* Au2K (Fd-3m, #227): r²SCAN density 10.68 g/cm³, energy above competing phases 8 meV/atom, cohesive energy 2.89 eV/atom, states at Fermi level 0.28 per eV per atom
* MgNb2Si2 (P4/mbm): PBEsol density 5.60 g/cm³, states at Fermi level 0.68 per eV per atom